Task: estimate the r²SCAN+SOC result for alpha-Ta2C (P-3m1) ((11-20) in-plane biaxial strain of +0.8%) (remark: doubtful).
Answer: Fermi-surface average of v_F 3.720 10⁵ m/s

Q: What does r²SCAN+D3(BJ) give for rhombohedral BaCaBiTaO6 (R3)?
A: The mean atomic volume is 14.9 Å³ per atom.

Task: estimate the BEEF-vdW result for hexagonal CaPtBi2 (P-6m2).
Answer: mean density of states in a window of roughly ±0.4 eV centred on E_F 0.605 states/eV per atom

Task: estimate the HISS result for orthorhombic Ta2S5 (Cmmm).
Answer: mean density of states in a window of roughly ±0.2 eV centred on E_F 0.155 states/eV per atom